First-principles data

According to EAM (force field), a (101) slab of L10 AgAu (d_slab = 7.2 Å) has an E_surf of 0.95 J m⁻².
According to PBE, the (001) surface of Zr2TiC3 (Immm) (19.5 Å film) has an E_surf of 3.16 J m⁻².
At the MACE-MPA-0 (machine-learned potential) level, a (0001) slab of ilmenite-type NiO3Ti (d_slab = 9.0 Å) shows an E_surf of 1.27 J m⁻².
According to PBEsol, the (110) surface of MgMnN2 (I-42d) (9.6 Å film) (remark: doubtful) has an E_surf of 1.45 J m⁻².
According to PBEsol, a (110) slab of AlSb (F-43m) (d_slab = 8.8 Å) (remark: doubtful: it includes the strain energy of another functional's geometry) has an E_surf of 0.63 J m⁻².
According to LDA, a (100) slab of α-SiZr (Pnma) (d_slab = 10.4 Å) (remark: doubtful: it includes the strain energy of another functional's geometry) has an E_surf of 2.68 J m⁻².
According to LAK, a (010) slab of AlGaInP3 (Cm) (d_slab = 8.0 Å) (remark: doubtful: it includes the strain energy of another functional's geometry) has an E_surf of 0.87 J m⁻².
At the PBEsol level, a (001) slab of Al2Ge2O7 (C2/c) (d_slab = 9.1 Å) shows an E_surf of 1.16 J m⁻².
At the r2SCAN level, the (010) surface of TaNb3Ru4 (Cmmm) (5.9 Å film) (remark: doubtful: it includes the strain energy of another functional's geometry) shows an E_surf of 3.20 J m⁻².
According to r2SCAN, the (11-20) surface of wurtzite MgO (P63mc) (8.3 Å film) has an E_surf of 1.55 J m⁻². In the lab, MgO (Fm-3m) shows a mean surface energy of 1 J/m² (298 K).
According to MACE-MPA-0 (machine-learned potential), a (11-20) slab of B4ReV (P-6m2) (d_slab = 4.3 Å) has an E_surf of 2.81 J m⁻².
At the EAM (force field) level, a (11-20) slab of hexagonal close-packed Ni (d_slab = 6.2 Å) shows an E_surf of 2.03 J m⁻². When Ni (Fm-3m) is measured, the mean surface energy is 2.28 J/m².
At the PBEsol level, a (11-20) slab of NbP (P-6m2) (d_slab = 6.6 Å) shows an E_surf of 2.60 J m⁻².
According to r2SCAN, a (010) slab of Al2As5Ga2In (Cm) (d_slab = 6.2 Å) (remark: doubtful: it includes the strain energy of another functional's geometry) has an E_surf of 0.77 J m⁻².
According to PBEsol, a (001) slab of CdO3Sn (C2/m) (d_slab = 21.1 Å) has an E_surf of 0.97 J m⁻².
At the SevenNet-l3i5 (machine-learned potential) level, the (100) surface of TiFeSb4 (I422) (10.0 Å film) shows an E_surf of 0.24 J m⁻².